Computed values

Compound & Symmetry & Functional & Result \\
\hline
HfCoGe2 & P4/nmm & r²SCAN+rVV10 & ΔE_f -0.47 eV atom⁻¹ \\
La2Al2Se3S & Cm & PET-OMat-S+D3(BJ) (machine-learned potential) & transverse wave speed c_T in a polycrystalline solid 2.651 km/s; elastic Debye temperature θ_D 306.2 K \\